Calculations on one impact of a neutral 50 eV Ar atom on chlorinated monoclinic HfO$_{2}$($\bar{1}$11) bearing 2.3 terminal Cl/nm² and 6.9 μ-Cl/nm² (incident along the surface normal, impact point 0.1 Å from the centre of the widest gap among the topmost atoms, path 0.14 Å from O at 0.6 Å below the top and 1.89 Å from Hf at 0.1 Å below the top, substrate at 0 K, snapshot at maximum force on the projectile) with r²SCAN+rVV10 on r²SCAN geometries (remark: not checked against measurements; one trajectory, not a mean) yield a potential energy (relative to the slab at rest and the projectile far away) of 19.83 eV.
Calculations on one impact of a neutral 25 eV Kr atom on Si(100)-(2×1), with one Br on each dimer atom (incident along the normal, aimed at a point 0.1 Å from the highest Si atom, on a line that passes 0.77 Å from Br 2.1 Å above the top and 0.10 Å from Si at the top, slab at 0 K, at the moment of the greatest force on the projectile) with r²SCAN (remark: not checked against measurements; one trajectory, not a mean) yield a potential energy (relative to the slab at rest and the projectile far away) of 11.62 eV.
Calculations on one impact of a neutral 5 eV Cl atom on ML WS$_{2}$ (perpendicular impact, aimed 0.49 Å laterally from a surface S at the very top and 1.42 Å from a W atom 1.6 Å beneath the top, 0 K slab, at the instant of greatest force on the projectile) with r²SCAN+rVV10 on r²SCAN geometries (remark: not checked against measurements; one trajectory, not a mean) yield a potential energy (relative to the slab at rest and the projectile far away) of 2.24 eV.
Calculations on one impact of a neutral 25 eV Ar atom on H-terminated 4H-SiC(0001) with one H bonded to every topmost Si (perpendicular incidence, target point 0.1 Å from the highest Si, line 0.10 Å from H lying 1.5 Å above the top and 0.10 Å from Si lying at the top, substrate at 0 K, snapshot at the projectile's force maximum) with PBEsol on r²SCAN geometries (remark: not checked against measurements; one trajectory, not a mean) yield a potential energy (relative to the slab at rest and the projectile far away) of 7.68 eV.